crystal & system & functional & remark & vertical emission energy if radiative (electron capture at charge +2) [eV] \\
\hline
rutile (TiO₂) & copper replacing titanium (CuTi), spin state with total moment 5 μB for defect charge +2 and 4 μB for defect charge +1, metastable form of the defect at charge +1 & HSE & the same atoms are lower as another defect; depends on the cell's size; such energies were too low in their lab check & 1.89 \\